Simulation summary

orthorhombic Cl4 Co1 Li2 (Cmmm, No. 65) / r2SCAN / calculated band gap: 0.00 eV
rhombohedral N2 Nb1 Ti1 (R-3m, No. 166) / MACE-MPA-0 (machine-learned potential) / volume: 10.2 Å³/atom
monoclinic Nb1 O5 Ta1 (P2<sub>1</sub>/m, No. 11) / PBE / calculated band gap: 2.02 eV
BiSbTe3, sheet / r2SCAN (remark: doubtful) / ionization energy: 5.31 eV
orthorhombic O6 Si2 Sn1 (C222, No. 21) / rigid-ion Morse (force field) / volume: 16.8 Å³/atom
orthorhombic Si11 Sn1 (C222, No. 21) / PBEsol / volume: 16.1 Å³/atom
orthorhombic Ge1 O4 Zr1 (Cmmm, No. 65) / PBEsol / hole mass (harmonic mean over directions): 1.686 m_e / shear modulus (Hill average): 107.1 GPa / Young's modulus (Hill average): 276.0 GPa / Poisson's ratio (Hill average): 0.289 / longitudinal speed of sound in a polycrystal: 7.978 km/s
Fe4OF7 (Pc) / PBE+U / net moment: 0.00 μB/atom